DFT results

compound & space group & theory & result \\
\hline
Rb3AsSe4 & Pnma & r²SCAN+rVV10 & Rb 4p orbital occupancy per atom 6.0; occupied Rb 4p band centre relative to the VBM -10.34 eV; As 4s orbital occupancy per atom 1.5; occupied As 4s band centre relative to the VBM -12.06 eV; As 4p orbital occupancy per atom 2.9; Se 4p orbital occupancy per atom 4.8 \\
Ti3Zn4Ga2 & C2/m & DFT-r2SCAN & Ti 3d orbital occupancy per atom 3.1; centre of gravity of the occupied Ti 3d states with respect to the Fermi energy -1.47 eV; Zn 3d orbital occupancy per atom 9.9; centre of gravity of the occupied Zn 3d states with respect to the Fermi energy -7.59 eV; Ga 4s orbital occupancy per atom 1.4; centre of gravity of the occupied Ga 4s states with respect to the Fermi energy -7.18 eV \\